DFT results

| Compound | Symmetry | Case | Method | Remark | Calculated band gap [eV] | lab value |
|---|---|---|---|---|---|---|
| VWCuPt | Pmmm | - | DFT-PBEsol | - | 0.00 | - |
| Hf₂Zr₂As | P3̄m1 | - | DFT-PBEsol | - | 0.00 | - |
| Ti₆O | P3̄1m | uniaxial strain ∥ [112̄0]: +1% | DFT-HSE06 | - | 0.00 | - |
| ordered Ba₀.₅Sr₀.₅F | R3̄m | - | BLYP | - | 0.00 | - |
| CuAuZnGeS₄ | I4̄ | - | DFT (LDA) | - | 0.33 | - |
| YAlN₂ | P3m1 | biaxially strained by -0.5% in the (101̄0) plane | DD-RSH-CAM | - | 3.14 | - |
| Na₂Fe₂OSe₂ | I4/mmm | - | PBEsol+DMFT | - | 0.96 | - |
| Ba₂CaZnC₄O₁₂ | Pm | - | RS-DDH | - | 7.38 | - |
| BaAg₂F₈ | I422 | - | MS0 | - | 2.48 | - |
| MgV2O6 | C2/m | - | DFT-HSE06 | - | 4.27 | - |
| TaNb₂Mn₃Co₃Ga₃ | Imm2 | - | DFT-HSE06 | doubtful | 1.15 | - |
| Al₂TeSe₄ | I4/m | at 1 gigapascals | AK13 | - | 2.06 | - |
| Rb₂NaAgTiTe₄ | C222 | - | DFT-HSE06 | - | 1.72 | - |
| In₅GaSe₃S₃ | P3m1 | - | HSE06+D3(BJ) | - | 1.36 | - |
| CaLa2Ir | R3m | - | DFT-HSE06 | - | 0.00 | - |
| SrLaGa₄ | I4̄m2 | - | DFT-HSE06 | - | 0.00 | - |
| KGaS₂ (potassium thiogallate) | I4/mcm | - | DFT-r2SCAN | - | 3.34 | - |
| CsMg₄P₃ | P4/mmm | - | DFT-HSE06 | - | 2.05 | - |
| Ru₃Co₂Al₅ | P4/mmm | - | HISS | - | 0.00 | - |
| Ti₈Ni₂AgPd | I4/mmm | - | HSE03 | - | 0.00 | - |
| BNbO₄ | F4̄3m | (001) plane strained biaxially by +2%, remaining dimensions unchanged | DFT-r2SCAN | - | 4.71 | - |
| IrGaS | Pmn21 | - | DFT-HSE06 | - | 1.26 | - |
| Sr2CuInO3Te | P4/nmm | - | evGW0@r²SCAN | - | 1.07 | - |
| BaLaZn2Ge2 | P-3m1 | on the lattice of BaLaZn2Si2 | DFT-r2SCAN | - | 0.00 | - |
| Nb2O5 | Fdd2 | - | DD-r²SCANH | - | 7.77 | Nb2O5 (U3O8 type): band gap = 3.3 eV |
| Sc₂Y₃AlN₆ | Cmmm | - | DFT-r2SCAN | - | 0.61 | - |
| ZrCuSn | P6̄m2 | - | DFT-r2SCAN | - | 0.00 | - |
| SrZrO3 | C2/m | - | LAK | - | 4.32 | - |
| W₂AlSb₃ | P4̄m2 | - | optB86b-vdW+SOC | - | 0.00 | - |
| ordered Mg₁.₅Zn₀.₅Au | Cmmm | - | DFT-r2SCAN | - | 0.00 | - |
| BeCu2GeSe4 | I-42m | - | DFT-HSE06 | - | 0.83 | - |
| LiS | P-1 | - | DFT-HSE06 | - | 2.70 | - |